{"formula": "zinc-blende InAs", "case": "substitutional Cr impurity at the In site (CrIn), defect charge +1, spin magnetic moment 2 μB", "xc": "r2SCAN meta-GGA", "Cr off-site displacement Δr [Å]": 0.00}